| Formula | Space group | System | Functional | Remark | Result |
|---|---|---|---|---|---|
| nickel germanide(001) surface | P4/nmm | thickness t = 4.8 Å | HSEsol+SOC | doubtful: it includes the strain energy of another functional's geometry | surface energy 1.4 J/m2 |
| CuZr4Mg(110) surface | P4/mmm | thickness t = 8.8 Å | r²SCAN+D3(BJ)+SOC | - | work function 3.6 eV |
| MoW4Ta(001) surface | P2_1/m | thickness t = 15.5 Å | r2SCAN | - | surface energy 3.4 J/m2 |
| MoV2O6(001) surface | P4_2/mnm | thickness t = 8.2 Å | HSE06 | - | density of electronic states g(E) within roughly 0.2 eV on either side of the Fermi level 0.359 states/eV per atom |